Relaxed structures from a DFT study of these cases:
- C on O's site with added H near the interface of amorphous Al2O3 on amorphous InGa3Zn2O8
- C on O's site near the interface of amorphous Al2O3 on amorphous InGa3Zn2O8

They can include metastable forms and reference structures, such as a clean host or a free molecule. Learned potentials proposed many of the starting structures, and made any amorphous part.

A periodic cell (Al52CGa30In10O157Zn20, charge +3, net moment 1 μB), relaxed in r2SCAN:
270
Lattice="11 0 0 0 11 0 0 0 25.3497" pbc="T T T"
O 7.889 9.373 0.206
Ga 8.334 3.913 0.269
O 0.314 9.91 0.3
In 2.552 3.875 0.398
Zn 7.554 0.315 0.633
O 5.576 7.155 0.581
Zn 3.662 0.645 0.682
Ga 5.555 5.218 0.934
Ga 9.606 9.097 0.93
Ga 3.456 7.312 1.013
O 8.954 5.483 1.096
O 5.868 3.2 1.175
O 3.698 5.435 1.164
In 0.001 6.194 1.245
O 1.539 7.721 1.214
O 3.043 2.275 1.648
O 8.996 2.829 1.621
Zn 10.939 2.887 1.692
O 3.312 10.091 1.74
O 0.406 1.014 1.777
Zn 1.467 9.671 1.925
O 6.275 0.347 2.123
O 9.002 10.56 2.119
O 0.778 4.483 2.316
O 9.867 7.787 2.322
Ga 6.03 2.081 2.59
Zn 8.303 6.387 2.729
O 6.02 5.509 2.769
O 3.97 7.798 2.773
O 7.252 7.997 3.016
Ga 10.306 0.384 3.132
Zn 8.674 3.629 3.305
Ga 2.804 1.997 3.421
Ga 5.645 7.27 3.355
In 7.293 10.011 3.404
Ga 3.876 9.878 3.458
O 0.367 9.824 3.601
O 4.634 2.538 3.826
Zn 4.75 4.567 3.843
O 0.95 6.735 3.882
O 7.238 2.411 3.96
Ga 10.69 8.067 3.962
O 2.861 0.345 4.138
Ga 1.26 4.836 4.058
O 9.964 1.835 4.269
O 8.706 5.229 4.282
Zn 2.797 7.149 4.289
O 5.449 9.796 4.395
O 1.734 2.956 4.532
O 3.11 5.223 4.667
O 8.591 10.657 4.946
O 2.994 8.908 5.03
Zn 1.609 10.301 5.106
Ga 8.282 1.495 5.23
O 5.234 7.225 5.176
Ga 5.474 2.441 5.519
O 5.873 4.256 5.594
O 10.01 7.975 5.643
Zn 10.675 2.914 5.779
O 0.497 4.697 5.801
Ga 4.679 8.861 5.959
O 6.644 1.197 6.209
In 7.776 4.994 6.171
Zn 4.78 5.834 6.362
O 8.738 2.874 6.497
In 2.412 3.837 6.472
Zn 10.678 6.28 6.594
O 4.002 2.401 6.677
In 9.018 9.507 6.659
O 0.541 10.276 6.672
O 4.543 10.444 7.011
O 6.999 9.094 7.196
O 0.878 2.424 7.361
Ga 6.335 10.798 7.429
O 9.104 5.746 7.51
O 1.23 7.032 7.502
Zn 1.526 0.608 7.602
O 3.605 5.056 7.705
O 6.268 5.963 7.664
O 4.187 8.015 7.741
Ga 0.773 8.741 7.753
O 8.62 0.211 8.073
Ga 4.367 1.845 8.375
In 7.908 2.237 8.427
O 10.022 8.903 8.481
Zn 2.841 6.702 8.552
Ga 3.811 9.733 8.634
O 3.031 0.699 8.841
O 6.035 1.141 8.752
In 6.123 7.777 8.768
Ga 5.348 4.779 8.897
O 2.001 9.39 8.919
Ga 0.198 2.659 9.085
O 7.019 3.968 9.192
Zn 8.675 5.116 9.273
O 4.367 3.23 9.604
O 9.521 3.185 9.55
O 5.401 9.64 9.649
O 0.091 0.838 9.675
O 1.416 3.888 9.721
Ga 9.451 10.892 9.743
O 4.774 6.252 9.927
Ga 9.444 7.892 9.904
O 7.694 7.357 10.1
Zn 1.728 10.934 10.245
O 10.071 6.236 10.274
Zn 6.196 0.202 10.549
O 8.125 0.93 10.643
Ga 2.868 3.178 10.626
O 2.16 6.779 10.718
O 9.79 9.458 10.987
In 0.629 5.288 11.166
O 2.817 9.802 11.32
O 2.301 1.637 11.45
Ga 3.896 6.163 11.541
In 9.023 2.6 11.658
Zn 7.681 6.462 11.857
Ga 2.104 8.278 11.888
O 3.106 4.461 11.963
O 5.231 0.869 12.13
O 10.981 3.403 12.111
O 8.432 4.676 12.148
C 5.767 5.527 12.443
Zn 3.491 0.178 12.466
Ga 0.919 1.573 12.734
O 3.536 7.486 12.85
Ga 9.854 9.15 12.819
O 10.127 1.118 13.004
O 8.293 8.062 12.989
O 0.557 8.296 12.995
O 5.774 4.508 13.073
O 0.596 5.653 13.287
O 7.655 2.461 13.425
O 1.812 0.085 13.518
Ga 6.323 1.217 13.525
Zn 3.284 3.748 13.659
Al 8.061 4.192 13.791
Al 0.196 4.055 13.855
O 1.499 2.801 14.009
Al 0.621 7.063 14.314
Ga 7.208 8.784 14.283
O 6.757 10.546 14.272
O 9.707 9.953 14.482
O 9.617 3.936 14.606
Al 3.764 7.544 14.627
O 7.55 5.632 14.749
Ga 9.697 0.841 14.806
O 4.196 5.801 15.021
O 5.78 7.705 14.969
O 3.392 9.305 15.072
Al 2.05 10.533 15.145
O 5.578 1.589 15.231
O 2.094 6.912 15.218
O 10.26 7.344 15.403
O 3.312 3.525 15.55
Al 5.887 5.85 15.537
O 0.881 4.354 15.812
Al 1.575 2.553 15.871
Al 2.593 5.28 15.874
Al 8.671 6.591 15.854
O 2.432 1.009 16.034
O 10.747 1.95 15.966
O 8.111 8.373 15.998
Al 6.544 0.273 16.054
O 8.36 0.49 16.079
Al 10.015 9.053 16.055
O 0.722 9.747 16.057
Al 4.822 2.845 16.241
Al 9.994 3.682 16.396
O 5.924 4.214 16.389
O 5.745 9.833 16.623
Al 4.085 9.382 16.712
O 8.309 3.02 16.888
O 9.139 5.273 16.925
Al 6.38 8.185 16.925
O 6.865 6.408 17.071
O 4.342 7.713 17.18
Al 7.444 4.499 17.309
Al 8.258 1.451 17.574
O 2.717 5.39 17.614
O 2.975 10.243 17.631
O 4.341 2.119 17.723
O 6.61 0.977 17.839
O 1.696 2.643 17.788
Al 1.252 9.684 17.787
Al 2.817 1.08 17.945
O 10.281 9.174 18.062
O 10.487 3.542 18.208
Al 3.046 7.042 18.225
O 1.554 8.013 18.231
Al 1.379 4.401 18.408
O 1.021 0.273 18.582
O 9.525 0.945 18.632
Al 0.102 1.885 18.571
O 0.292 5.785 18.577
O 6.941 8.458 18.564
Al 9.635 5.107 18.935
O 7.65 4.834 19.04
Al 7.407 6.786 19.03
Al 10.914 7.466 18.98
Al 5.325 1.564 19.134
O 9.152 6.91 19.069
Al 9.601 10.31 19.363
O 3.562 0.905 19.654
O 4.73 9.231 19.68
Al 6.454 9.704 19.784
O 3.558 6.766 19.862
O 6.165 2.862 20.131
O 2.006 4.266 20.116
O 6.064 6.391 20.125
O 8.146 10.069 20.228
O 0.627 1.933 20.272
O 5.99 0.408 20.371
Al 1.098 0.182 20.495
Al 6.246 4.635 20.554
O 2.152 9.729 20.558
Al 3.815 10.408 20.633
O 9.929 4.76 20.656
O 0.309 7.499 20.706
Al 4.954 7.731 20.722
O 10.57 10.348 20.798
Al 3.057 5.472 20.913
Al 1.44 3.04 21.293
O 4.494 4.538 21.373
O 6.44 8.693 21.387
Al 6.781 1.685 21.494
Al 0.17 5.835 21.578
Al 1.825 8.169 21.579
O 8.443 2.373 21.933
O 3.672 8.271 21.926
Al 7.812 9.635 21.94
O 7.33 4.875 22.015
O 1.915 6.258 21.994
Al 9.01 4.228 22.096
O 1.154 0.421 22.279
O 2.806 2.453 22.281
O 0.502 3.984 22.405
O 4.064 10.963 22.398
Al 4.285 3.339 22.649
Al 10.765 10.226 22.632
O 7.136 0.127 22.716
O 5.77 2.412 22.805
O 9.885 5.982 22.825
O 9.254 9.079 22.774
Al 2.632 0.817 23.046
O 0.94 8.859 23.065
O 5.148 6.467 23.158
Al 6.687 5.787 23.4
Al 4.298 7.921 23.513
Al 5.498 10.83 23.477
Al 8.834 1.76 23.566
Al 9.367 7.468 23.574
O 10.123 0.567 23.91
O 9.367 3.605 23.941
O 7.673 7.145 23.989
Al 0.135 3.986 24.092
O 5.516 9.151 24.063
O 4.177 3.503 24.404
O 2.22 0.537 24.699
Al 5.809 2.585 24.736
O 2.983 8.001 24.659
O 6.719 4.61 24.781
Al 1.161 8.402 24.808
O 5.211 0.859 24.878
O 7.618 1.942 24.854
O 1.003 5.193 24.997
O 10.378 7.71 25.004
Al 6.678 8.211 25.04
O 0.645 2.621 25.099
Al 0.527 0.763 25.264

A periodic cell (Al52CGa30In10O157Zn20, charge +1, net moment 1 μB), relaxed in r2SCAN:
270
Lattice="11 0 0 0 11 0 0 0 25.3497" pbc="T T T"
O 7.877 9.387 0.245
Ga 8.357 3.903 0.296
O 0.323 9.928 0.303
In 2.551 3.904 0.448
Zn 7.473 0.32 0.616
Zn 3.67 0.651 0.702
O 5.64 7.198 0.769
Ga 9.611 9.11 0.934
Ga 5.561 5.243 0.998
Ga 3.46 7.351 1.046
O 8.971 5.472 1.145
O 5.844 3.208 1.233
O 3.704 5.476 1.176
In 0.002 6.205 1.232
O 1.534 7.734 1.216
O 3.051 2.282 1.679
O 9.02 2.825 1.656
Zn 10.958 2.901 1.712
O 0.412 1.021 1.79
O 3.338 10.076 1.751
Zn 1.483 9.685 1.925
O 9.015 10.547 2.144
O 6.279 0.364 2.165
O 0.818 4.5 2.32
O 9.876 7.787 2.32
Ga 6.019 2.094 2.651
Zn 8.322 6.361 2.787
O 3.946 7.794 2.839
O 6.002 5.487 2.851
Ga 10.317 0.378 3.142
O 7.288 7.955 3.161
Zn 8.695 3.577 3.357
Ga 5.64 7.265 3.392
In 7.306 9.994 3.399
Ga 2.817 2.001 3.453
Ga 3.883 9.833 3.488
O 0.393 9.823 3.606
O 4.632 2.541 3.903
O 0.972 6.742 3.921
O 7.232 2.403 4.02
Zn 4.765 4.579 3.976
Ga 10.708 8.072 3.955
O 2.891 0.334 4.132
Ga 1.271 4.835 4.083
O 9.931 1.808 4.283
O 8.705 5.181 4.333
Zn 2.81 7.149 4.43
O 5.473 9.756 4.399
O 1.721 2.946 4.545
O 3.092 5.206 4.752
O 8.563 10.631 4.974
O 3.041 8.92 5.109
Zn 1.649 10.313 5.123
O 5.197 7.18 5.232
Ga 8.245 1.454 5.29
Ga 5.439 2.411 5.617
O 9.949 7.937 5.6
O 5.85 4.235 5.711
Zn 10.704 2.853 5.753
O 0.466 4.669 5.807
Ga 4.789 8.859 6.021
In 7.767 4.928 6.218
O 6.613 1.163 6.288
O 8.742 2.818 6.549
Zn 4.762 5.87 6.526
In 2.382 3.86 6.554
Zn 10.638 6.263 6.56
In 8.879 9.389 6.637
O 0.509 10.292 6.616
O 3.965 2.412 6.762
O 6.848 9.005 7.136
O 4.53 10.417 7.062
O 0.87 2.371 7.321
O 1.226 7.046 7.364
O 9.083 5.736 7.537
Ga 0.754 8.743 7.649
Ga 6.32 10.748 7.584
Zn 1.509 0.546 7.657
O 3.549 5.087 7.826
O 6.239 5.942 7.814
O 4.157 7.958 7.902
O 8.468 0.073 8.087
O 10.01 8.854 8.396
Ga 4.34 1.84 8.464
In 7.859 2.174 8.465
Zn 2.689 6.71 8.659
Ga 3.785 9.713 8.679
O 5.998 1.15 8.833
O 1.939 9.434 8.841
O 3.02 0.676 8.894
In 6.076 7.73 8.938
Ga 0.127 2.615 9.019
Ga 5.337 4.758 9.057
O 6.999 3.909 9.233
Zn 8.652 5.038 9.275
O 9.476 3.139 9.544
O 0.062 0.781 9.552
O 1.303 3.873 9.618
O 5.453 9.68 9.619
O 4.297 3.225 9.696
Ga 9.429 10.857 9.724
Ga 9.505 7.915 9.867
O 7.738 7.524 10.168
O 4.924 6.124 10.263
Zn 1.676 10.858 10.272
O 9.959 6.21 10.381
O 1.897 6.849 10.512
O 8.13 0.913 10.599
Ga 2.709 3.162 10.583
Zn 6.238 0.154 10.67
O 9.936 9.474 10.95
In 0.641 5.265 11.197
O 2.852 9.7 11.277
O 2.175 1.592 11.384
In 8.972 2.571 11.69
Zn 8.319 6.47 11.79
Ga 2.229 8.101 11.81
O 2.665 4.488 11.893
Ga 4.2 5.673 11.886
O 5.108 0.9 12.033
O 10.923 3.363 12.136
O 8.369 4.648 12.129
Zn 3.445 0.115 12.423
Ga 0.854 1.578 12.712
O 3.622 7.244 12.8
Ga 10.044 9.231 12.818
C 5.159 4.202 12.928
O 10.081 1.045 12.967
O 8.641 7.97 12.984
O 0.695 8.293 13.015
Ga 5.762 2.205 13.111
O 7.567 2.491 13.319
O 0.334 5.655 13.309
O 1.77 0.072 13.465
Zn 3.266 3.554 13.571
O 6.105 4.694 13.745
Al 7.975 4.248 13.799
O 6.85 10.268 13.755
Al 0.123 4.033 13.915
O 1.468 2.771 14.003
Ga 7.362 8.603 14.144
Al 0.593 7.046 14.319
O 9.827 9.975 14.525
O 9.527 3.735 14.631
Al 3.779 7.489 14.599
Ga 9.645 0.854 14.779
O 7.825 5.76 14.797
O 5.886 7.636 14.886
O 5.502 1.621 14.972
O 3.398 9.283 14.984
O 2.103 6.848 15.132
Al 2.046 10.519 15.085
Al 6.521 0.142 15.208
O 4.236 5.856 15.187
Al 6.007 5.762 15.299
O 3.298 3.517 15.57
O 10.362 7.33 15.559
O 0.855 4.319 15.787
O 8.134 0.571 15.879
Al 1.59 2.55 15.863
Al 2.642 5.255 15.854
O 2.453 0.993 15.988
O 10.731 1.874 16.009
Al 8.75 6.613 16.023
O 8.194 8.405 15.964
Al 10.094 9.044 16.08
O 0.804 9.728 16.077
Al 4.862 2.837 16.153
O 5.815 9.941 16.322
Al 9.91 3.555 16.439
O 5.986 4.198 16.365
Al 4.166 9.475 16.587
Al 6.425 8.231 16.765
O 9.15 5.163 16.982
O 8.228 2.913 17.071
O 6.965 6.446 17.083
O 4.421 7.836 17.145
Al 7.428 4.477 17.361
Al 8.098 1.255 17.535
O 2.715 5.421 17.6
O 3.084 10.272 17.612
O 4.506 2.049 17.652
O 1.75 2.631 17.762
Al 1.361 9.693 17.78
Al 2.89 1.098 17.901
O 10.328 9.159 18.065
O 10.526 3.504 18.219
Al 3.134 7.08 18.161
O 1.62 8.021 18.215
O 6.667 0.628 18.318
Al 1.384 4.4 18.379
O 6.961 8.602 18.424
O 9.526 0.828 18.482
Al 0.102 1.829 18.518
O 1.086 0.262 18.575
O 0.297 5.782 18.58
Al 9.63 5.112 18.913
Al 7.404 6.904 18.924
Al 10.953 7.481 18.927
O 9.164 6.944 18.97
O 7.643 4.862 19.08
Al 5.315 1.629 19.227
Al 6.508 10.1 19.392
Al 9.595 10.268 19.358
O 3.569 1.007 19.643
O 4.875 9.38 19.704
O 3.625 6.839 19.809
O 2.049 4.286 20.088
O 6.117 6.495 20.083
O 0.638 1.938 20.236
O 6.154 2.937 20.174
O 8.098 10.094 20.23
Al 1.14 0.194 20.484
Al 6.306 4.738 20.538
O 5.841 0.496 20.608
O 9.923 4.813 20.649
O 2.272 9.802 20.593
O 0.329 7.563 20.663
Al 5.065 7.873 20.692
Al 3.959 10.555 20.677
O 10.595 10.358 20.771
Al 3.09 5.545 20.852
Al 1.448 3.067 21.255
O 4.52 4.646 21.405
Al 0.168 5.901 21.536
Al 6.745 1.775 21.57
Al 1.877 8.214 21.551
O 6.413 8.593 21.665
O 1.915 6.286 21.937
O 3.721 8.216 21.924
Al 7.732 9.645 21.925
O 8.428 2.421 21.957
O 7.34 4.94 22.047
Al 9.027 4.282 22.113
O 1.145 0.457 22.28
O 2.82 2.498 22.273
O 0.489 3.984 22.386
O 4.051 10.982 22.491
Al 10.756 10.241 22.611
Al 4.275 3.435 22.68
O 9.232 9.116 22.748
O 7.163 0.17 22.796
O 9.9 6.035 22.805
O 5.768 2.515 22.871
O 0.951 8.881 23.048
Al 2.618 0.865 23.062
Al 6.694 5.795 23.469
O 5.117 6.411 23.471
Al 4.318 7.928 23.527
Al 5.509 10.822 23.53
Al 8.803 1.751 23.572
Al 9.352 7.512 23.561
O 10.12 0.585 23.917
O 9.375 3.639 23.955
Al 0.149 3.986 24.08
O 7.695 7.136 24.071
O 5.481 9.167 24.182
O 4.143 3.508 24.446
O 2.221 0.574 24.719
O 2.988 8.033 24.675
Al 5.8 2.632 24.78
O 6.731 4.604 24.849
Al 1.17 8.423 24.798
O 5.254 0.878 24.928
O 7.629 1.984 24.893
O 1.005 5.201 24.991
O 10.379 7.739 24.992
O 0.642 2.635 25.116
Al 6.67 8.203 25.093
Al 0.52 0.78 25.271

A periodic cell (Al52CGa30In10O157Zn20, charge +1, net moment 1 μB), relaxed in r2SCAN:
270
Lattice="11 0 0 0 11 0 0 0 25.3497" pbc="T T T"
Ga 8.379 3.882 0.228
O 7.866 9.376 0.242
O 0.309 9.902 0.291
In 2.546 3.897 0.44
Zn 7.535 0.337 0.701
Zn 3.65 0.64 0.695
O 5.63 7.185 0.755
Ga 9.599 9.094 0.912
Ga 5.566 5.237 1.005
Ga 3.467 7.331 1.047
O 5.817 3.198 1.231
O 8.955 5.441 1.16
O 3.705 5.456 1.192
In 10.979 6.189 1.221
O 1.53 7.713 1.22
O 8.995 2.791 1.612
O 3.021 2.267 1.673
Zn 10.937 2.873 1.664
O 3.323 10.06 1.746
O 0.388 0.994 1.769
Zn 1.465 9.677 1.904
O 8.984 10.549 2.128
O 6.262 0.356 2.196
O 0.778 4.472 2.299
O 9.85 7.789 2.303
Ga 6.011 2.099 2.647
Zn 8.289 6.358 2.755
O 6 5.496 2.864
O 3.944 7.776 2.852
Ga 10.29 0.376 3.127
O 7.277 7.934 3.209
Zn 8.701 3.601 3.284
Ga 2.803 1.982 3.446
In 7.279 9.971 3.415
Ga 5.626 7.26 3.476
Ga 3.864 9.804 3.476
O 0.37 9.823 3.586
O 4.614 2.549 3.887
Zn 4.729 4.583 3.943
O 0.917 6.729 3.916
Ga 10.675 8.077 3.935
O 7.232 2.454 3.997
Ga 1.216 4.814 4.049
O 2.903 0.317 4.139
O 9.921 1.815 4.265
O 8.737 5.183 4.298
Zn 2.768 7.115 4.386
O 5.439 9.656 4.401
O 1.685 2.909 4.536
O 3.04 5.179 4.661
O 8.575 10.642 4.93
O 2.973 8.88 5.11
Zn 1.615 10.312 5.092
Ga 8.237 1.467 5.247
O 5.157 7.123 5.309
Ga 5.444 2.424 5.582
O 9.951 7.981 5.602
Zn 10.708 2.821 5.749
O 5.867 4.246 5.699
O 0.416 4.663 5.771
Ga 4.682 8.807 6.03
O 6.581 1.105 6.158
In 7.814 4.877 6.159
O 8.717 2.818 6.539
In 2.36 3.852 6.48
Zn 10.614 6.279 6.493
Zn 4.791 5.76 6.612
In 8.916 9.46 6.628
O 0.483 10.36 6.596
O 3.984 2.439 6.733
O 4.512 10.392 7.036
O 6.915 9.037 7.176
O 0.913 2.379 7.313
O 1.088 7.11 7.445
O 9.06 5.761 7.496
Ga 6.298 10.775 7.493
Zn 1.602 0.558 7.624
O 3.367 5.133 7.725
Ga 0.722 8.834 7.652
O 6.217 5.863 7.938
O 4.161 7.97 7.935
O 8.565 0.153 8.028
Ga 4.399 1.943 8.441
In 7.982 2.187 8.516
Zn 2.652 6.747 8.503
O 10.002 8.97 8.462
O 6.059 1.199 8.746
Ga 3.813 9.745 8.701
O 1.955 9.553 8.774
O 3.107 0.754 8.886
In 6.139 7.76 8.892
Ga 0.283 2.644 9.042
Ga 5.625 4.763 9.348
Zn 8.824 5.067 9.261
O 7.22 3.899 9.438
O 9.637 3.184 9.534
O 0.142 0.818 9.568
O 5.498 9.693 9.58
O 4.417 3.328 9.674
O 1.444 3.89 9.69
Ga 9.528 10.847 9.655
Ga 9.523 7.941 9.903
O 7.788 7.421 10.127
Zn 1.773 0.026 10.267
O 5.138 6.18 10.439
O 10.083 6.26 10.394
O 8.221 0.947 10.536
Zn 6.324 0.168 10.565
O 2.137 6.922 10.615
Ga 2.888 3.26 10.68
O 9.914 9.491 10.968
In 0.697 5.266 11.237
O 2.885 9.797 11.201
O 2.348 1.677 11.434
Ga 3.715 6.202 11.525
In 9.13 2.554 11.671
Zn 8.295 6.406 11.803
O 2.785 4.648 11.919
Ga 2.099 8.361 11.909
O 5.321 0.651 12.085
O 8.434 4.567 12.134
O 0.021 3.417 12.174
Zn 3.581 0.124 12.448
Ga 1 1.599 12.755
O 3.516 7.494 12.838
Ga 9.936 9.296 12.832
O 10.247 0.999 12.851
O 8.545 7.982 12.942
C 5.306 3.518 13.11
O 0.616 8.376 13.055
Ga 6.12 1.792 13.275
O 0.454 5.721 13.328
O 1.912 0.073 13.461
O 7.968 2.248 13.574
Zn 3.442 3.621 13.634
O 6.161 4.486 13.615
Al 8.034 4.2 13.812
O 6.84 10.279 13.919
O 1.578 2.834 14.006
Al 0.22 4.094 13.954
Ga 7.281 8.563 14.154
Al 0.608 7.106 14.377
O 9.727 10.062 14.49
Ga 9.467 1.003 14.634
O 9.605 3.917 14.642
Al 3.765 7.504 14.636
O 7.75 5.752 14.758
O 4.14 5.747 14.927
O 5.801 7.557 14.867
O 3.396 9.296 15.035
Al 5.915 5.624 15.058
Al 2.05 10.526 15.106
O 5.607 1.483 15.159
O 2.1 6.91 15.238
Al 6.57 0.027 15.46
O 10.297 7.383 15.524
O 3.29 3.491 15.693
O 0.901 4.358 15.79
O 10.681 1.94 15.886
Al 1.607 2.567 15.867
Al 2.624 5.233 15.852
O 8.117 8.386 15.943
O 8.2 0.477 16.013
O 2.417 0.987 16.024
Al 8.702 6.607 15.994
Al 10.007 9.117 16.038
O 0.753 9.739 16.04
Al 4.865 2.797 16.167
O 5.943 4.227 16.315
Al 9.891 3.575 16.429
O 5.783 9.827 16.455
Al 4.12 9.422 16.652
Al 6.382 8.132 16.819
O 8.183 2.942 17.023
O 9.146 5.186 16.976
O 7.01 6.436 17.15
O 4.37 7.747 17.12
Al 7.391 4.534 17.332
Al 8.11 1.302 17.578
O 2.711 5.409 17.603
O 3.029 10.246 17.637
O 4.479 2.034 17.681
O 1.708 2.618 17.787
Al 1.284 9.691 17.757
Al 2.861 1.083 17.915
O 10.29 9.182 18.049
O 10.492 3.498 18.208
Al 3.074 7.058 18.167
O 1.574 8.02 18.204
O 6.662 0.633 18.324
Al 1.384 4.393 18.38
O 6.951 8.573 18.462
O 1.051 0.256 18.589
O 9.516 0.883 18.551
Al 0.094 1.847 18.566
O 0.29 5.763 18.598
Al 9.616 5.09 18.93
Al 10.936 7.468 18.935
Al 7.424 6.893 18.957
O 9.174 6.929 19.037
O 7.635 4.845 19.082
Al 5.289 1.607 19.228
Al 6.511 10.093 19.393
Al 9.594 10.286 19.358
O 3.559 0.978 19.665
O 4.87 9.39 19.7
O 3.609 6.843 19.807
O 6.12 2.957 20.139
O 2.053 4.277 20.088
O 6.112 6.495 20.099
O 8.099 10.089 20.231
O 0.639 1.93 20.27
Al 1.133 0.18 20.495
Al 6.3 4.748 20.528
O 5.873 0.511 20.635
O 2.257 9.781 20.602
O 9.915 4.751 20.662
O 0.344 7.546 20.659
Al 5.056 7.872 20.684
Al 3.929 10.523 20.692
O 10.59 10.341 20.776
Al 3.09 5.538 20.851
Al 1.454 3.069 21.268
O 4.514 4.636 21.406
Al 6.71 1.868 21.499
Al 0.17 5.875 21.527
Al 1.874 8.187 21.548
O 6.394 8.609 21.664
O 1.923 6.277 21.939
O 3.722 8.218 21.921
Al 7.749 9.602 21.91
O 8.393 2.37 21.984
O 7.325 4.908 22.044
Al 9.019 4.251 22.15
O 1.145 0.424 22.293
O 2.819 2.476 22.276
O 0.518 4.002 22.395
O 4.057 10.966 22.496
Al 10.765 10.195 22.605
Al 4.262 3.427 22.681
O 9.236 9.077 22.73
O 9.899 6.065 22.756
O 7.244 0.117 22.878
O 5.752 2.491 22.861
Al 2.617 0.846 23.067
O 0.955 8.848 23.051
Al 8.575 1.381 23.475
Al 6.689 5.771 23.467
O 5.117 6.402 23.454
Al 4.314 7.915 23.523
Al 5.511 10.811 23.542
Al 9.348 7.489 23.553
O 10.073 0.491 23.89
O 9.362 3.795 23.955
Al 0.128 3.978 24.077
O 7.689 7.116 24.069
O 5.474 9.156 24.181
O 4.135 3.5 24.443
O 2.202 0.552 24.719
O 2.988 8.009 24.678
Al 5.791 2.625 24.784
O 6.711 4.58 24.846
Al 1.168 8.391 24.795
O 5.229 0.876 24.923
O 7.622 1.944 24.875
O 1.008 5.178 24.999
O 10.372 7.712 24.989
O 0.603 2.602 25.085
Al 6.665 8.19 25.085
Al 0.489 0.755 25.239
